DFT results

HSE predicts that the neutral Be vacancy (VBe) in Cu2BeCl4 in I-42m (35-atom simulation cell) has a calculated widest gap near the Fermi level of 3.487 eV, a calculated gap between filled and empty levels of 0.287 eV, a net spin moment of the cell of 2 μB and a largest spin moment on one atom of 0.188 μB. optB86b-vdW predicts that a (10-10)-oriented BiSnCs surface in P63mc (7.9 Å slab) (remark: doubtful: it includes the strain energy of another functional's geometry) has a surface energy of 0.5 J/m². LDA predicts that Ag3Ca3As2P in P-62m has an energy of formation of -0.9 eV per atom. GGA-PBEsol predicts that Ru3Ti2Zr in P4/mmm (remark: without LO-TO splitting) has a top optical phonon of 345 cm⁻¹. MS1 predicts that a (11-20)-oriented AlCu3Ni surface in R3m (9.1 Å slab) (remark: doubtful) has a work function of 4.3 eV. r²SCAN gives Cd3PbSe4 in I-42m a volume of 31 Å³ per atom. r²SCAN+D3(BJ)-ATM predicts that C substituting for N (CN) (next to 3 Ga and 1 Sc) in Ga3In2ScN6 in P3m1 (site fraction 1/24) has a net spin moment of the cell of 1 μB and a largest spin moment on one atom of 0.519 μB. r²SCAN+rVV10 predicts that Ag substituting for Pt (AgPt) in AlPd2Pt in I4/mcm (site fraction 1/8) has a density of states within about 0.4 eV of the Fermi level of 0.510 states/eV per atom. GGA-PBEsol predicts that HfBe2 in P6/mmm has an energy of formation of -0.2 eV per atom. r²SCAN predicts that neutral antisite Nb on the Hf sublattice (NbHf) (site 1 of 3) in NbHf3C2Si2 in P3m1 (32-atom simulation cell) has a mean outward shift of the defect site's first shell of neighbours of -0.001 Å and a largest shift of a host atom of 0.124 Å. r²SCAN-L predicts that the neutral Si self-interstitial (Si(i)) in Si7C5Ge2 in Imm2 (28-site supercell, all Δμ = 0 relative to the elemental phases) (remark: doubtful: it includes the strain energy of another functional's geometry) has a defect formation energy of 3.3 eV. GGA-PBEsol predicts that MnCo4 in I4/m (remark: doubtful) has a volume of 10 Å³ per atom. HSE gives neutral antisite vanadium on the Pd sublattice in PdPt2V in P4/mmm (32-site supercell, all Δμ = 0 relative to the elemental phases) (remark: doubtful: it includes the strain energy of another functional's geometry) a defect formation energy of -1.1 eV. PBEsol+D3(BJ) predicts that Au2Sr4BaO8 in I4/mmm (remark: doubtful: it includes the strain energy of another functional's geometry) has an energy of formation of -2.3 eV per atom. vdW-DF3-opt1 predicts that a (010)-oriented HgCaSrP2 surface in Cmc21 (8.3 Å slab) has an ionization potential of 2.8 eV. r²SCAN gives Ti substituting for Ge (TiGe) in L21 Co2MnGe (site fraction 1/8) (remark: doubtful) a density of states within about 0.4 eV of the Fermi level of 0.391 states/eV per atom, a spin polarisation near the Fermi level of 55.26 %, a net spin moment of the cell of 40.03 μB and a largest spin moment on one atom of 3.344 μB. GGA-PBEsol gives GaRh2Ta in P4/mmm a lowest optical phonon at the zone centre (negative if imaginary) of 124.0 cm⁻¹. HSE predicts that Sc substituting for Y in YPdZn in P31m (1 in 9) has a density of states within about 0.4 eV of the Fermi level of 0.558 states/eV per atom. r²SCAN+rVV10 gives the neutral Se vacancy (VSe) (site 5 of 5) in Mo3NbS3Se5 in Cm (24-atom simulation cell) a density of states within about 0.4 eV of the Fermi level of 0.386 states/eV per atom. r²SCAN gives Zn2Mg5O7 in Immm an energy of formation of -2.6 eV per atom. LDA predicts that P substituting for S in LaAsS in Pnma (1 in 8) (remark: doubtful: the moment doesn't fit the electron count, so bands are partly filled on this k-mesh) has a calculated gap between filled and empty levels of 0.000 eV. HSE12s predicts that AlRu4Sc2Mg in P4/mmm has a density of states within about 0.4 eV of the Fermi level of 0.659 states/eV per atom. PET-OMAD-S (machine-learned potential) predicts that AuCu5Pt4Ba2 in Cmmm has a volume of 18 Å³ per atom. PBEsol+SOC predicts that the (110) surface of VMnRuCo in F-43m (4.1 Å film) (remark: doubtful) has a net moment of 0.9 μB per atom. EAM (force field) predicts that Ni4Pd3Pt in I4/mmm has an elastic constant C44 of 84.62 GPa, a Poisson's ratio (Hill average) of 0.358, a longitudinal speed of sound in a polycrystal of 4.473 km/s, a transverse speed of sound in a polycrystal of 2.101 km/s and an elastic Debye temperature of 300.1 K. HSE gives Sc substituting for Y (ScY) in YLaO2 in R-3m (site fraction 1/7) a calculated gap between filled and empty levels of 0.000 eV. HSE predicts that neutral antisite Pt on the Zn sublattice (PtZn) in ZnPd3Pt3 in P63/m (28-atom simulation cell) has a density of states within about 0.4 eV of the Fermi level of 0.948 states/eV per atom. TM predicts that MgScPt4Si2 in Amm2 has a density of states within about 0.4 eV of the Fermi level of 0.308 states/eV per atom. WC predicts that a neutral Zn-on-Ge antisite in Rb2ZnGe in Cmcm (32-atom cell) (remark: doubtful: a missing or small moment may come from starting with too little spin, or none) has a calculated gap between filled and empty levels of 0.000 eV. r²SCAN predicts that the neutral B vacancy (VB) in Ir6Ti2B in P4/mmm (36-site supercell, all Δμ = 0 relative to the elemental phases) (remark: doubtful) has a defect formation energy of -1.2 eV. r²SCAN+D3(BJ)+SOC gives a neutral Sc vacancy in Sc2Pt2In in P4/mbm (30-atom cell) a density of states within about 0.4 eV of the Fermi level of 0.591 states/eV per atom. LDA gives Ti substituting for Zr (TiZr) (next to 6 S) in Sn3Zr2S7Se3 in P1 (site fraction 1/4) a calculated widest gap near the Fermi level of 0.595 eV and a calculated gap between filled and empty levels of 0.595 eV.